Calculated properties

| compound | space group | theory | formation energy [eV per atom] |
|---|---|---|---|
| Ga3Al4As7 | I-4m2 | PET-MAD-S 1.6+D3(BJ) (machine-learned potential) | -0.53 |
| ScTaMo4 | F-43m, no. 216 | SCAN | -0.01 |